a free-standing (-111) film of 6 cation layers cut from monoclinic (P21/c) ZrO2, bare, doped with 2 Y for Zr and 1 O vacancy per 44 Å² cell, dopants in the second cation layer by one-shot HSE06 on r2SCAN+rVV10 orbitals and geometries (remark: not checked against measurements; the k-mesh can miss a band edge) -> dopant-side surface ionization potential 7.08 eV, ionisation potential of the surface furthest from the dopants 7.59 eV, electron affinity (E_vac − EC), near-dopant face 1.90 eV, electron affinity χ on the far side of the film 2.41 eV, calculated band gap Eg (counting any surface states) 5.18 eV
a-InGaZnO4, O atom (neighbours Ga at 1.90 Å (which has 4 O), Zn at 2.05 Å (4 O), In at 2.16 Å (5 O), In at 2.30 Å (6 O)), defect-free, melt-quenched sample 3, broadened by 1 eV, energy scale aligned to the experimental peak of ZnO by r2SCAN with a full core hole (remark: such values missed their lab check; a learned potential made the glass) -> O K-edge absorption onset at a cross section of 0.25 Mb 532.18 eV, O K-edge XAS centroid (528–548 eV) 538.48 eV, location of the 1st of 3 maxima in the O K-edge absorption cross-section 534.1 eV, O K-edge absorption peak energy (2nd of 3 peaks) 538.0 eV, O K-edge XAS peak energy E_peak (3rd of 3) 545.5 eV
clean TiN(100), surface Ti atom (bonded to 5 N, and to O of the adsorbate; 0.1 Å below the adsorbate-free surface's top heavy atom) beside intact adsorbed iPrOH, adsorbate coverage of 0.86 per nm² by r2SCAN ΔSCF on r2SCAN+rVV10 geometries (remark: its lab check passed, but had no case like this) -> binding energy offset of the titanium 2p3/2 photoemission peak from the substrate's own peak 0.17 eV, Ti 2p3/2 CLS in the initial-state approximation, relative to the substrate peak 0.27 eV, core-hole screening contribution to the Ti 2p3/2 BE shift relative to the substrate signal -0.10 eV
2H-WSe2 (P63/mmc), N on Se's site, 2H polytype, at the measured lattice, charge -1, atom: W with 1 N at 2.02 Å and 5 Se at 2.54 to 2.55 Å, 2.0 Å from the defect by PBEsol ΔSCF on r2SCAN geometries (remark: such values missed their lab check, which had only other elements) -> W 4f XPS chemical shift relative to the defect-free host -0.28 eV
amorphous SiO2 film surface with an areal OH density of 4.1/nm², reaction O-H* + Hf(NMe2)4 → O-Hf(NMe2)3* + HNMe2 (Hf(NMe2)4 = tetrakis(dimethylamido)hafnium) at a full inhibitor layer of bis(dimethylamino)dimethylsilane (bound by SiMe2(NMe2)2 + H* → SiC4H12N* + C2H7N; 2.1 per nm²), less one molecule per cell,, supercell area of 1.45 nm² by ωB97M-V//r2SCAN+rVV10 (remark: not checked against measurements; from a constrained structure, not a true saddle; one patch of a glass that a learned potential made; the reference layer relaxed to a lower form; the slab has a lower form) -> transition-state energy relative to the separated reactants -0.73 eV, activation energy from the adsorbed state 0.15 eV
non-crystalline In–Ga–Zn oxide with [In]:[Ga]:[Zn] = 4:2:3, O vacancy (charge +1; the missing O was bonded to 1 In, 1 Ga and 1 Zn; nearest metals In at 1.5 Å, Zn at 2.1 Å, Zn at 2.8 Å, Ga at 3.2 Å and Ga at 3.4 Å) by HSE (remark: not checked against measurements; a learned potential made the glass) -> energy above the average of the two neighbouring charge states (positive values indicate a form that is never stable) 0.63 eV
near-interface H_i at the Al0.25Ga0.75N(0001)/Al2O3 interface, 1.2 Å into the amorphous Al2O3 from interface 1, the Ga face, (0001), of Al0.25Ga0.75N against Al2O3, bonded to 1 O at charge +1, bonded to 1 Al at charge -1, Fermi level at the VBM of Al0.25Ga0.75N, against H2 molecules by HISS (remark: one site in one model; not checked against measurements) -> formation energy for a defect charge of +1 -2.83 eV
homogeneous gas reaction in which HfI4 and Si2H6 swap ligands to yield HfHI3 and SiH3SiH2I by transition-state theory with Eckart tunneling on ωB97M-V//ωB97X-D3(BJ) (remark: not checked against measurements) -> log10 rate constant (cm3 molecule-1 s-1, 100 °C, high-P limit) -28.2, log10 rate constant (cm3 molecule-1 s-1, 200 °C, high-P limit) -25.3, log10 rate constant (cm3 molecule-1 s-1, 300 °C, high-P limit) -23.4, log10 rate constant (cm3 molecule-1 s-1, 400 °C, high-P limit) -22.0
clean RuAl(110), Si atom (in C6H18N3Si; bonded to 3 N, and to Ru of the surface) of reacted SiH(NMe2)3 (split into C6H18N3Si (on Ru) and H (on Ru)), adsorbate coverage of 1.00 per nm² by RPBE ΔSCF on r2SCAN+rVV10 geometries (remark: its lab check passed, but had no case like this; other products may be lower) -> Si 2p3/2 XPS peak position on a Fermi-referenced binding-energy scale calibrated with one measured line 100.49 eV
amorphous Al2O3 with 7.2 F per nm², surface Al atom (bonded to 2 F and 2 O, and to O of the adsorbate; 1.2 Å below the adsorbate-free surface's top heavy atom) beside adsorbed atomic O, coverage 0.90 per nm² by HSE06 ΔSCF on r2SCAN+rVV10 geometries (remark: its lab check passed, but had no case like this; one small patch, and a learned potential made the glass; the surface is metastable, as it has a lower form; its calibration, in a metal, may not carry over; a bond of the surface opens) -> EB(Al 2p3/2) (adsorbate-free surface E_vac = 0, calibrated to one experimental line) 80.58 eV
gaseous RuF, name: ruthenium monofluoride by ωB97M-V//ωB97X-D3(BJ) -> Ru 4d character of the orbital vacated on vertical ionization 94 %, F 2p character of the orbital vacated on vertical ionization 5 %, r.m.s. radius of the orbital that loses an electron on vertical ionisation 1.1 Å
Nb (Im-3m), S on Nb's site at the top of the slip by 1/2[1-11] on (110) by RPBE on r2SCAN geometries (remark: not checked against measurements; a lower structure may be missing) -> segregation energy at the site closest to the fault plane (negative = bound) -0.605 eV
a 6-atom Cu cluster on Ru(0001), with a quarter layer of O in hcp hollows (2×2) by r2SCAN+rVV10 (remark: the slab's magnetism may be an artefact; this method missed its lab check; reactions weren't searched for, so a lower one may exist) -> energy difference E(surface bonds broken) − E(lowest intact form) -0.18 eV
a-InGaZnO (In:Ga:Zn = 5:1:3) with one O atom replaced by F, fourfold O site in the pristine host, with Ga at 1.88 Å and In at 2.16, 2.18 and 2.23 Å by HISS (remark: a learned potential made the glass; not checked against measurements; one site in one model) -> energy change on filling the oxygen vacancy from ½F2 (charge 0 before and +1 after, Fermi level at the conduction band edge, negative if favourable) -4.78 eV, energy change on filling the oxygen vacancy from ½F2 (charge +2 before and +1 after, Fermi level at the conduction band edge, negative if favourable) -4.53 eV
amorphous In-Ga-Zn oxide (In:Ga:Zn = 3:1:2), O atom (bonded to 2 In and 1 Zn; to 3 In and 1 Zn without the defect; 2.90 Å from the defect) at interstitial H (charge +1; as a hydroxyl; nearest metals In at 2.6 Å, In at 2.7 Å, In at 2.7 Å, Zn at 2.9 Å and Ga at 3.0 Å) by HSE06 on r2SCAN geometries (remark: such values missed their lab check; a learned potential made the glass; the structure isn't a minimum in HSE06) -> ¹⁷O quadrupolar coupling constant C_Q 4.79 MHz
(001)-oriented Si with an otherwise Cl-saturated 2×1 surface reconstruction, reaction SbH3(g) → SbH2* + H* (dissociative adsorption) at the two atoms of one dimer (bare Si and bare Si), simulation cell of area 2.36 nm² by transition-state theory on HSE06-D3(BJ)//r2SCAN+rVV10 (remark: r2SCAN+rVV10 missed its lab check on barriers) -> log10 surface reaction rate constant (s⁻¹, from the adsorbed state, 400 °C) 9.6, log10 surface reaction rate constant (s⁻¹, from the adsorbed state, 600 °C) 10.3, log10 surface reaction rate constant (s⁻¹, from the adsorbed state, 800 °C) 10.8, log10 surface reaction rate constant (s⁻¹, from the adsorbed state, 1000 °C) 11.1